VZr2N3 [I4/mmm] (on the lattice of HfZr2N3) was studied in DFT-PBE, where its density of states within about 0.2 eV of the Fermi energy equals 0.505 states/eV per atom, its electron spin polarization in an energy window around E$_F$ equals 38.68 %, its highest spin magnetic moment among all atomic sites equals 1.726 Bohr magnetons, its ħω_p (directional average) equals 5.184 eV, its free-carrier plasma energy in the ab plane equals 5.937 eV and its Drude plasma frequency for light polarized along c equals 3.185 eV. Hf1 Pb1 S6 Ti2 [P4/mmm, #123] was studied in DFT-r2SCAN (remark: doubtful), where its density of states within about 0.2 eV of the Fermi energy equals 0.501 states/eV per atom. YAuH2O4 [Pm] was studied in DFT-PBE, where its density of states within about 0.2 eV of the Fermi energy equals 0.337 states/eV per atom. rutile-type chromium(IV) oxide was studied in DFT-PBEsol, where its density of states within about 0.2 eV of the Fermi energy equals 0.250 states/eV per atom, its electron spin polarization in an energy window around E$_F$ equals 99.99 % and its highest spin magnetic moment among all atomic sites equals 2.064 Bohr magnetons. K1 S1 Se1 Ti1 [Pmm2, #25] was studied in DFT-PBEsol, where its density of states within about 0.2 eV of the Fermi energy equals 0.635 states/eV per atom, its mean magnitude of the group velocity on the Fermi surface equals 1.301 10⁵ m/s, its electron spin polarization in an energy window around E$_F$ equals 82.98 % and its highest spin magnetic moment among all atomic sites equals 0.844 Bohr magnetons. Within rSCAN, Pt1 Ru1 [P4/mmm, #123] (under biaxial strain of +1.6% in the (001) plane, other dimensions fixed) is found to have a density of states within about 0.2 eV of the Fermi energy of 1.401 states/eV per atom and a mean magnitude of the group velocity on the Fermi surface of 4.667 10⁵ m/s. Within PBE+U, O6 Sr2 Ta1 Ti1 [P4/mmm, #123] is found to have a density of states within about 0.2 eV of the Fermi energy of 0.211 states/eV per atom. RhAgCu4 [Cm] (on the lattice of NiAgCu4) was studied in DFT-PBEsol, where its density of states within about 0.2 eV of the Fermi energy equals 0.459 states/eV per atom.